{"formula": "LaSrGe", "sg": "Pnma, #62", "xc": "r²SCAN", "volume per atom [Å³ per atom]": 32.4}
{"formula": "V2CuAg2BaO8", "sg": "P-1, #2", "xc": "r2SCAN+U", "volume per atom [Å³ per atom]": 13.6}
{"formula": "Ga4Zn", "sg": "P-421c, #114", "xc": "r²SCAN", "volume per atom [Å³ per atom]": 17.9}
{"formula": "Cs2RbInF6", "sg": "Fm-3m", "xc": "r²SCAN", "volume per atom [Å³ per atom]": 21.2}
{"formula": "C36H34N2NiO6", "sg": "P-1, #2", "xc": "r2SCAN+rVV10", "volume per atom [Å³ per atom]": 9.4}
{"formula": "Ga5CuS8", "sg": "C2, #5", "xc": "r²SCAN", "volume per atom [Å³ per atom]": 20.7}
{"formula": "Na7O2At3", "sg": "I4/mmm, #139", "xc": "r²SCAN", "volume per atom [Å³ per atom]": 24.1}
{"formula": "NpHBr6", "sg": "C2/m, #12", "xc": "r2SCAN+rVV10", "volume per atom [Å³ per atom]": 30.9}
{"formula": "CsBiZnSe3", "sg": "P21/m", "xc": "r2SCAN+rVV10", "volume per atom [Å³ per atom]": 32.3}
{"formula": "SnSr3N", "sg": "Cmmm, #65", "xc": "r2SCAN+rVV10", "volume per atom [Å³ per atom]": 27.9}
{"formula": "Bi12InPt4", "sg": "Im-3, #204", "xc": "r2SCAN+rVV10", "volume per atom [Å³ per atom]": 28.4}
{"formula": "PtRh9Ru2", "sg": "P4/mmm, #123", "xc": "r²SCAN", "volume per atom [Å³ per atom]": 13.8}
{"formula": "SnZn2Sb2", "sg": "I4cm, #108", "xc": "r2SCAN+rVV10", "volume per atom [Å³ per atom]": 25.0}
{"formula": "U3MgK4N8", "sg": "R-3m, #166", "xc": "r²SCAN", "volume per atom [Å³ per atom]": 16.3}
{"formula": "PO2", "sg": "P21/m, #11", "xc": "r2SCAN+rVV10", "volume per atom [Å³ per atom]": 12.1}
{"formula": "C8H10FN3O5", "sg": "P21", "xc": "r2SCAN+rVV10", "volume per atom [Å³ per atom]": 8.8}